DFT results

DFT (PBEsol) run on InCuFe2Te4 (space group I-42m) finished: magnetic moment = 0.00 Bohr magnetons per atom
r2SCAN+D3(BJ) run on C36H22Br3N10 (space group P-1) finished: magnetic moment = 0.01 Bohr magnetons per atom
DFT (PBEsol) run on Nd2Co2Al (space group Immm), at 5 GPa finished: magnetic moment = 1.19 Bohr magnetons per atom
DFT (PBEsol) run on LiZrCoPb (space group P42/mmc) finished: magnetic moment = 0.12 Bohr magnetons per atom
rVV10 run on TiMnFePt (space group F-43m), +2.25% biaxial strain in the (001) plane, other dimensions held finished: magnetic moment = 1.25 Bohr magnetons per atom
DFT (PBEsol) run on MnFePtNi (space group Pmmm) finished: magnetic moment = 0.00 Bohr magnetons per atom
DFT (PBEsol) run on MnPt4Ni3 (space group I4/mmm) (remark: doubtful) finished: magnetic moment = 0.70 Bohr magnetons per atom
r2SCAN meta-GGA run on CrFe6Ni7 (space group P4/mmm), at 1.5 GPa finished: magnetic moment = 1.55 Bohr magnetons per atom
DD-RSH-CAM run on K2BaMnV2O8 (space group P-3m1) finished: magnetic moment = 0.36 Bohr magnetons per atom
DFT (PBEsol) run on CuNb2O6 (space group C2/m) (remark: not the ground state) finished: magnetic moment = 0.11 Bohr magnetons per atom
DFT (PBEsol) run on BaVS3 (space group Cmc21) finished: magnetic moment = 0.10 Bohr magnetons per atom
DFT (PBEsol) run on Hf2Mn4Al3 (space group P-3m1), on the lattice of Ti2Mn4Al3 finished: magnetic moment = 0.33 Bohr magnetons per atom
HSEsol run on Bi2RuAlO6 (space group R-3), +0.5% biaxial strain in the (0001) plane finished: magnetic moment = 0.10 Bohr magnetons per atom
HSE06 hybrid DFT run on Ti2MnFeIr2Al2 (space group P-4m2), on the lattice of Hf2MnFeIr2Al2 finished: magnetic moment = 0.88 Bohr magnetons per atom
DFT (PBEsol) run on Fe3Co3Pd2 (space group P4mm), at 6 GPa finished: magnetic moment = 1.73 Bohr magnetons per atom
B3LYP run on MgLa2MnO6 (space group R-3) finished: magnetic moment = 0.30 Bohr magnetons per atom
DFT-LDA run on FeNbO3 (space group R-3c) finished: magnetic moment = 0.61 Bohr magnetons per atom
r2SCAN meta-GGA run on Y2CoAuO6 (space group R-3) (remark: doubtful) finished: magnetic moment = 0.20 Bohr magnetons per atom
SCAN run on ZrMnGe (space group I4/mmm), +2.25% uniaxial strain along [001] finished: magnetic moment = 0.83 Bohr magnetons per atom
BLYP run on Sr2RuAlO6 (space group Fm-3m), +2% biaxial strain in the (001) plane (remark: not the ground state) finished: magnetic moment = 0.25 Bohr magnetons per atom
r2SCAN meta-GGA run on MnPd3Ni12 (space group P4/mmm) finished: magnetic moment = 0.86 Bohr magnetons per atom
r2SCAN meta-GGA run on HfTiAg3 (space group P4mm), on the lattice of HfTiCu3 finished: magnetic moment = 0.07 Bohr magnetons per atom
SCAN run on FeAlSn (space group I4mm) finished: magnetic moment = 0.33 Bohr magnetons per atom
AM05 run on Co3Au7 (space group C2/m) finished: magnetic moment = 0.54 Bohr magnetons per atom